DFT results

When the H-transfer step from adsorbed SiHCl to the W(110) surface, SiHCl* → SiCl* + H* is calculated with harmonic transition-state theory on RPBE//rev-vdW-DF2, the log10 of the rate constant of the forward reaction in s⁻¹ at 200 °C is 13.0, the log10 of the rate constant of the forward reaction in s⁻¹ at 300 °C is 13.0, the log10 of the rate constant of the forward reaction in s⁻¹ at 400 °C is 13.0 and the base-10 logarithm of the per-site reverse rate constant in s⁻¹ at 300 °C and unit coverages is 8.9.

When the transition state for the gas-phase silylation reaction HfF4 + SiH2Cl2 → Hf(SiHCl2)F3 + HF (singlet path) is calculated with ωB97X-D3(BJ), the imaginary frequency ν‡ (absolute value) is 225 cm-1, the bond length d_Hf–Cl of the additional bond between the two reacting species is 2.70 Å, the Hf–Cl Mayer BO (additional inter-reactant bond) is 0.35 and the Hirshfeld charge of the first reactant fragment is -0.14 e.

When pentamagnesium digallide in Ibam, #72 (r2SCAN structure, axes c < a < b) is calculated with r2SCAN + Boltzmann transport with a constant relaxation time (remark: this method missed its lab check on Hall coefficients for a constant mean free path; the mean Hall coefficient's sign depends on the scattering that is assumed), the initial slope dρ_H/dB of the ordinary Hall resistivity for B ∥ a at 295 K (negative if electron-like) is -1.07 ×10⁻¹⁰ m³/C, the normal Hall coefficient at 295 K (low field along b, negative for n-type conduction) is -2.22 ×10⁻¹⁰ m³/C, the ordinary weak-field Hall coefficient at 295 K with the field along the c axis (negative for electron-like carriers) is 0.920 ×10⁻¹⁰ m³/C and the 295 K ordinary Hall coeff. (low field, avg. over directions, − for electrons, + for holes) is -0.791 ×10⁻¹⁰ m³/C.

When the reaction O-SiH2(NHtBu)* + H2O → O-SiH2(OH)* + tBuNH2 (co-reactant's ligand exchange; following O-H* + SiH2(NHtBu)2 → O-SiH2(NHtBu)* + tBuNH2; the grafted Si is bonded to one O of the surface) on SiO2(101) surface (α-cristobalite) bearing 4.9 OH/nm² as single silanols (1.63 nm² cell) is calculated with r2SCAN+rVV10 (remark: this method missed its lab check on barriers; the saddle covers only part of the step), the ΔE‡ (from the adsorbed state) is 0.52 eV, the apparent barrier referenced to separated reactants is -0.25 eV, the reverse activation energy from the adsorbed products is 0.99 eV and the energetic span of the reaction path, desorption included (largest rise from any state to a later one) is 0.89 eV.

When gaseous SiMe3(NEt2) (name: (diethylamino)trimethylsilane) is calculated with ωB97X-D3(BJ), the ZPE is 6.860 eV.

We ran rev-vdW-DF2 on *Al(C2H5)2F → *Al(C2H5)F + *C2H5 on the Al-terminated (110) facet of Al3Ta and found that its TS Al···C distance (bond cleavage) is 2.55 Å, its rigid-slab imaginary frequency at the first-order saddle point, given as a positive number is 17 cm-1, its net adsorbate charge at the transition state from Bader analysis is -0.92 e and its zero-point energy correction to the forward activation energy is -0.02 eV.

When an Ag adatom on Pt(111) is calculated with RPBE (remark: the same calculation in r2SCAN+rVV10 missed its lab check on barriers), the ΔE_hop, easy direction is 0.100 eV.

When a surface Hf atom (bonded to 6 O, and to O of the adsorbate; 1.6 Å below the adsorbate-free surface's top heavy atom) beside reacted acetylacetone (enol) (split into C5H7O2 (on Hf) and H (on N)) on aminated monoclinic HfO2(001), with 3.8 bridging NH2 and 3.8 bridging OH per nm² (coverage 0.95 per nm²) is calculated with PBEsol ΔSCF on r2SCAN+rVV10 geometries (remark: its lab check passed, but had no case like this; the surface is metastable, as it has a lower form; its calibration, in a metal, may not carry over; other products may be lower; less sure for a transition metal in a compound), the Hf 4f7/2 core-level binding energy (CLBE, from the surface's pre-adsorption vacuum level, aligned to one measured peak) is 20.48 eV.

When Pt on Al's site paired with one Al vacancy in Pt2Al3 in P-3m1 is calculated with DFT-PBEsol (remark: the same calculation in r2SCAN missed its lab check on diffusion in compounds; its lowest form is 2 × Al vacancy plus Pt interstitial), the E_f,eff (300 °C, stoichiometric composition) is 4.15 eV.

We ran r2SCAN+rVV10 on zinc blende Al0.67Sc0.33N with Ti on 12.5% of the cation sites and compensating vacancies on 4.17% of the cation sites (stress-free, one quasi-random Al24Sc16Ti6N48 cell) (remark: not checked against measurements) and found that its a is 4.574 Å.

When an interstitial F atom in zirconium nitride in Fm-3m, #225 (under 1 bar each of HF and H2, if no compound forms) is calculated with PBEsol on rescaled r2SCAN geometries (remark: not checked against measurements), the log10 of the fluorine solubility (atoms per host atom) at 100 °C is -46.2, the log10 of the fluorine solubility (atoms per host atom) at 400 °C is -27.9 and the log10 of the fluorine solubility (atoms per host atom) at 800 °C is -19.4.

We ran PBEsol ΔSCF on r2SCAN+rVV10 geometries on an N atom (bonded to 2 C and Si, and to Si of the surface) of intact adsorbed SiH3(NMe2) on pristine p(2×2)-reconstructed Si(100) with buckled dimers (coverage 0.85 per nm²) (remark: its lab check passed, but had no case like this; at best metastable, as a reacted form is lower) and found that its N 1s core-level binding energy (CLBE, from the surface's pre-adsorption vacuum level, aligned to one measured peak) is 405.17 eV.

We ran LAK on r2SCAN geometries on an O atom (bonded to 2 In and 1 Ga; 3.69 Å from the defect) at interstitial H (charge -1; as a hydroxyl; nearest metals Ga at 2.5 Å, Zn at 2.6 Å, Zn at 2.7 Å, In at 2.7 Å and Zn at 2.8 Å) in amorphous InGaZnO4 (cooled at 270 K/ps) (remark: such values missed their lab check; a learned potential made the glass; it may ionize in a larger cell; metals trap two of the electrons, and in HSE06 such forms are almost never as stable as charge +1; includes a lasting rearrangement of the glass) and found that its ¹⁷O quadrupolar coupling constant C_Q is 3.56 MHz.

We ran r2SCAN+rVV10 on cation-codoped polar orthorhombic Hf0.5Zr0.5O2 containing Ge (3.12% of cation sites) and Ti (3.12% of cation sites) (stress-free, one quasi-random Hf15Zr15GeTiO64 cell, single domain, axis 1 the long one and 3 along the polarization as counted from fluorite) (remark: not checked against measurements) and found that its piezoelectric strain constant d33 is -2.6 pm/V, its piezoelectric strain constant d31 is -6.6 pm/V, its piezoelectric strain constant d32 is -2.5 pm/V, its piezoelectric strain constant d15 is -6.1 pm/V, its piezoelectric strain constant d24 is 9.3 pm/V and its thin-film piezoelectric coefficient d33,f along c, substrate-clamped is -4.90 pm/V.

We ran B3LYP-D4/C-PCM on the second transition state in the aqueous cleavage of the Si-N bond of Si(OH)3-NHSiH3 (a cluster model of silicon nitride) by HCl (3 further explicit waters, etchant at 1 mol/L, its parts already together, associative path; at this point: Si-N breaks) and found that its internuclear distance of the scissile Si–N bond to the leaving group is 2.490 Å and its imaginary frequency (absolute value) is 145 cm-1.

We ran r2SCAN+rVV10 on Si_B–V_N complex in free-standing monolayer h-BN and found that its charge state with the lowest formation energy at midgap E_F is 0.00 e.

When solid Cu2(C14H25N2O)2 (C14H25N2O has SMILES COC(=NC1CCCCC1)[N-]C1CCCCC1) (molecular crystal, space group P21/c, 2 formula units per primitive cell) is calculated with r2SCAN+rVV10//rev-vdW-DF2 (remark: the same calculation in rev-vdW-DF2 missed its lab check on differences between like compounds; melting and decomposition are ignored; a very soft mode may overstate the entropy and pressure), the log10(p_vap/Pa) at 25 °C is -15.8, the log10(p_vap/Pa) at 225 °C is -0.5, the log10(p_vap/Pa) at 275 °C is 1.5, the log10(p_vap/Pa) at 325 °C is 3.2 and the temperature for a sublimation pressure of 1 Torr is 565 K.

When Mo(PhEt)2 adsorbed on Mo(110) precovered with 9.1 O per nm² (1.75 nm² cell, PhEt: ethylbenzene) is calculated with optB88-vdW//rev-vdW-DF2 (remark: the same calculation in rev-vdW-DF2 missed its lab check on clean surfaces; includes a transfer of charge that depends on the cell, and is probably overstated), the E_ads (negative if bound) is -2.08 eV.

When Al in Fm-3m (in shear on (110) along [001], other stresses relaxed) is calculated with DFT (r2SCAN), the strain perpendicular to the slip plane at a shear strain of 1.4% is 0.0 %, the strain perpendicular to the slip plane at a shear strain of 3.5% is 0.0 %, the strain perpendicular to the slip plane at a shear strain of 7% is 0.2 %, the strain perpendicular to the slip plane at a shear strain of 10.5% is 0.4 %, the strain perpendicular to the slip plane at a shear strain of 14% is 0.6 % and the strain perpendicular to the slip plane at a shear strain of 17.5% is 0.8 %.

When the initial uptake of MoCl5 with no inhibitor on bare Mo(110) versus α-cristobalite SiO2(101) with 4.9 single silanols per nm² (precursor at 10 Pa) is calculated with transition-state theory on r2SCAN+rVV10 (no better than guessing on published processes) (remark: this method missed its lab check on sticking probabilities; first steps on ideal surfaces, not a film's selectivity; this approach missed its lab check on selectivity; uptake on Mo(110) may be too high; uptake on hydroxylated cristobalite may be too high), the log10 of the uptake rate on Mo(110) over that on hydroxylated cristobalite (250 °C) is 0.0, the log10 of the uptake rate on Mo(110) over that on hydroxylated cristobalite (400 °C) is 0.0 and the log10 of the uptake rate on Mo(110) over that on hydroxylated cristobalite (550 °C) is 0.2.

We ran HSE06+rVV10 on r2SCAN+rVV10 geometries on Al single atom on defective free-standing graphene with one C vacancy (remark: not checked against measurements; leaving the opening costs more) and found that its energy barrier for passing through the monolayer from the landing site is 1.24 eV.

When the gas-phase dissociation PH2(NHtBu) → PH2 + NHtBu is calculated with PBE0-D3(BJ)//ωB97X-D3(BJ) (remark: not checked against measurements), the ΔE_diss(0 K) is 2.95 eV.

We ran ωB97M(2)//PBE0-D3(BJ) on the gas-phase reaction Cu(MeCp)2 → Cu(MeCp) + MeCp (remark: not checked against measurements) and found that its bond dissociation energy at 298 K (as an enthalpy) is 219.1 kJ/mol.

We ran ωB97X-D3(BJ) on gaseous InMeF2⁺ (doublet, cation of: difluoro(methyl)indium) and found that its Hirshfeld charge q(In) is 1.13 e, its Hirshfeld partial charge on the methyl (Me) ligand is 0.34 e, its Hirshfeld charge q(F) per atom is -0.24 e, its Hirshfeld spin population ρ_spin(In) is 0.16, its Hirshfeld-partitioned spin population of the methyl fragment is 0.70 and its integrated spin density on each F atom (Hirshfeld partitioning) is 0.07.

When an O atom (bonded to 4 In; 2.54 Å from the defect) at interstitial H (charge -1; as H on metal; nearest metals In at 1.9 Å, In at 1.9 Å, In at 2.7 Å, In at 2.7 Å and In at 3.4 Å) in glassy In2O3 is calculated with DFT (r2SCAN) (remark: not checked against measurements; a learned potential made the glass; usually not the lowest form at this charge; includes a lasting rearrangement of the glass; without the cell's charged background, about 0.2 eV higher per unit of positive charge; with the core hole its sign may differ), the initial-state oxygen 1s core-electron binding energy minus its mean value in the film without defects is 0.08 eV and the initial-state O 1s core-level binding energy shift relative to the same atom in the defect-free structure is -0.14 eV.

When the WI4 + I⁻ channel of DEA to gaseous WI5 is calculated with r2SCAN-D4//ωB97X-D3(BJ) (remark: not checked against measurements), the minimum energy thermochemically required for the reaction at 0 K is -1.84 eV.

We ran HSE06 on r2SCAN geometries on the H interstitial at the (11-20) prismatic stacking fault in gallium nitride in P63mc, #186 (with a shift of 1/2[1-101], charge +1) (remark: not checked against measurements) and found that its ΔE_seg, most favourable site in the fault, negative values favouring segregation is -1.063 eV.

We ran LAK on r2SCAN geometries on an In atom (bonded to 5 O at 2.05 to 2.32 Å) in amorphous InGaZnO_x (In/Ga/Zn molar ratio 3/1/2) (defect-free, quenched sample 1) (remark: such values missed their lab check, which had only other elements; a learned potential made the glass) and found that its quadrupole coupling constant C_Q of ¹¹⁵In is -423 MHz.

When the gas-phase protolysis Ni(CH2CHCH2)Cp + HI → NiCpI + CH3CHCH2 is calculated with ωB97M-V//ωB97X-D3(BJ) (remark: this method missed its lab check on transition metals' reaction enthalpies), the reaction enthalpy ΔH_r (298 K) is -94.1 kJ/mol, the reaction Gibbs energy Δ_rG at 100 °C and 1 bar is -110.3 kJ/mol, the reaction Gibbs energy Δ_rG at 200 °C and 1 bar is -114.1 kJ/mol, the reaction Gibbs energy Δ_rG at 300 °C and 1 bar is -117.6 kJ/mol and the reaction Gibbs energy Δ_rG at 400 °C and 1 bar is -120.9 kJ/mol.

We ran r2SCAN-D4//ωB97X-D3(BJ) on the product-side complex on the gas-phase ligand-exchange pathway from InF3 + Al(CH3)2Cl to InClF2 + Al(CH3)2F (singlet) (remark: not checked against measurements) and found that its ΔH(298 K) relative to separated reactants is -274.1 kJ/mol.

We ran RPBE//rev-vdW-DF2 on the reaction NH* → H* + N* on Si-terminated NiSi2(111) and found that its forward activation barrier from the adsorbed reactant is 1.22 eV.

When a C atom (bonded to 3 H and Ga, and to Al of the surface) of intact adsorbed GaMe3 on bare (10-10) face of AlN (coverage 1.08 per nm²) is calculated with r2SCAN ΔSCF on r2SCAN+rVV10 geometries (remark: not checked against measurements; partly dissociated, with a bond stretched by over 18%; at best metastable, as a reacted form is lower), the ΔBE(C 1s) vs. C bonded to 3 H and Ga in GaMe3(g) is -0.97 eV, the initial-state part of the C 1s shift (relative to C bonded to 3 H and Ga in gaseous GaMe3) is 0.47 eV and the final-state (screening) part of the C 1s shift (relative to C bonded to 3 H and Ga in gaseous GaMe3) is -1.44 eV.